Computed values

* RbNb3O2N4 in Immm: r²SCAN+rVV10 computed least direct gap 1.51 eV
* CsRbCrO4 in C2/m: r²SCAN magnetic moment 0.0 μB/atom
* Tl2Te3 in Cc: r²SCAN density 7.19 g/cm³, energy above competing phases 32 meV/atom, cohesive energy 2.40 eV/atom [measured: density 7.988 g/cm³ (monoclinic, X-ray density, X-ray diffraction)]
* CsFeF4 in P4/mbm: r²SCAN+U largest atomic moment 4.03 μB, magnetisation 0.00 T, lead of parallel spins over the best other order -95 meV per magnetic atom
* tricarbon disulfide in Cmce: rev-vdW-DF2 density 1.60 g/cm³, energy above competing phases 645 meV/atom
* V2Al(110) surface in I4/mmm: r²SCAN surface energy 2.1 J/m2
* Rb2LiP in Cmcm: HSEsol computed least direct gap 1.56 eV, density 2.82 g/cm³, energy above competing phases 19 meV/atom
* Li2CaMo2N4 in R-3m: HSE06 computed band gap 0.7 eV
* CrVTcO6 in P42nm: r²SCAN+U density 5.38 g/cm³, energy above competing phases 15 meV/atom, states at Fermi level 0.12 per eV per atom
* dicesium telluride in P42/mnm: PBE volume 74 Å³/atom
* cadmium manganite in I41/a: PBE computed least direct gap 1.19 eV
* Cr2OF5 in C2: r²SCAN+U+rVV10 density 4.07 g/cm³, energy above competing phases 56 meV/atom